Computed values

Ta2Ir2InSb [I-42d] by HSE06 -> ion-clamped dielectric constant 15.8, RI 3.97, optical birefringence 0.007, electronic zero-frequency reflectivity R(0) 0.357, electronic polarizability 23.6 Å³ per formula unit